Computed values

Q: What does PBEsol on r²SCAN+rVV10 geometries give for a freestanding (001)-oriented monoclinic Hf0.5Zr0.5O2 (P21/c) thin film with a thickness of 6 cation layers (planes alternating Hf and Zr, 2×1 in-plane supercell, unpassivated, 2 Lu substituting Hf plus 1 O vacancy per 53 Å² surface cell, dopants in the top cation layer at the lower-vacuum-level face of the undoped film) (remark: the same calculation in r2SCAN+rVV10 missed its lab check)?
A: The segregation energy from the film's middle (negative if favorable) is -0.604 eV per Lu.

Task: estimate the PBEsol on r²SCAN+rVV10 geometries result for a free-standing (0001) film of 6 cation layers cut from hexagonal (P-3m1) La2O3 (indexed on a 3.9 × 3.9 × 6.1 Å cell, 2×2 cell, bare, doped with 1 Lu for La per 53 Å² cell, dopants in the second cation layer) (remark: the same calculation in r2SCAN+rVV10 missed its lab check).
Answer: segregation energy from the film's middle (negative if favorable) -0.233 eV per Lu

Q: What does r²SCAN on r²SCAN+rVV10 geometries give for an unsupported w-AlN(10-10) film (P6_3mc, 6 cation layers) (1 Lu_Al in a bare 3×2 cell of 92 Å², dopants in the first subsurface cation layer) (remark: the same calculation in r2SCAN+rVV10 missed its lab check)?
A: The segregation energy from the film's middle (negative if favorable) is -0.263 eV per Lu.